Computed values

Calculations on a surface O atom (bonded to H and Si, and to In of the adsorbate; level with the adsorbate-free surface's top heavy atom) beside the adsorbed product of the step O-InMe2* + H2O → O-InMe(OH)* + CH4 (earlier: InMe3 binds at O-H and loses Me as CH4) on α-cristobalite SiO2(101) surface with 4.9 single silanol groups per nm² (areal coverage of 0.61 per square nanometer) with r²SCAN+rVV10 (remark: the product may have lower forms) yield a d(O–H) of 0.97 Å, a d(O–Si) of 1.67 Å and an O–In bond length to the adsorbate of 2.34 Å.

Calculations on a surface O atom (bonded to H and 2 Al, and to Al of the adsorbate; donating 2 H bonds to O; 0.1 Å above the adsorbate-free surface's top heavy atom) beside intact adsorbed AlMe2Cl on hydroxylated α-Al2O3(0001), with 15.3 bridging OH per nm² (coverage 0.73 per nm²) with r²SCAN+rVV10 yield a d(O–H) of 0.99 Å, a d_min(O–Al) of 1.91 Å, a distance from O to its farthest bonded Al neighbor of 2.14 Å, an O–Al bond length to the adsorbate of 1.90 Å and a shortest donated H···O hydrogen-bond length of 1.97 Å.

With r²SCAN+rVV10, we obtain for an O atom (bonded to H and C, and to Hf of the surface; donating an H bond to O) of intact adsorbed acetylacetone (enol) on bare monoclinic HfO2(-111) (coverage 0.76 per nm²) (remark: at best metastable, as a reacted form is lower) a d(O–H) of 1.01 Å, a d(O–C) of 1.46 Å, an adsorbate–substrate bond distance d(O–Hf) of 2.23 Å, a donated H-bond length (H···O) of 1.61 Å and a vertical offset Δz from the highest non-H atom of the pre-adsorption surface of 1.2 Å.